First-principles data

Within PBE+D3(BJ), Ge₂O₈SiSn (C2) (+3% biaxial strain in (100), no Poisson relaxation) is found to have a computed energy gap of 3.01 eV.
Within PW91, Cs2S3 (Cmc21) (+1.8% shear strain between [010] and [001]) is found to have a computed minimum direct energy gap of 1.377 eV.
Within PET-OMat-S+D3(BJ) (machine-learned potential), Sc2YInN4 (Pmm2) is found to have a ΔHf of -1.47 eV per atom.
Pb2CGe (R3m) was studied in PW91 (remark: doubtful: it includes the strain energy of another functional's geometry), where its ΔHf equals 0.99 eV per atom.
HfN₄Nb₂Ta (P3m1) was studied in PET-MAD-S 1.6 (machine-learned potential), where its ΔHf equals -1.48 eV per atom.
Within PET-OMat-S (machine-learned potential), CuAu-ordered GaInSb₂ (+1.6% [100] uniaxial strain) is found to have a wavenumber of the lowest-lying optical phonon at the Brillouin zone centre (negative if imaginary) of 40.01 cm-1.
An atomically thin sheet of Sb₂Se₂SnTe₂ was studied in DFT (PBE) (remark: doubtful), where its CBM depth below vacuum equals 4.36 eV.
Within DFT (PBE), CoFe₂Zn (P4/mmm) is found to have a magnetization M of 1.66 μ_B/atom.